{"compound": "Cu2AlInF8", "space_group": "Immm", "method": "BLYP", "volume per atom [Å3/atom]": 14.2}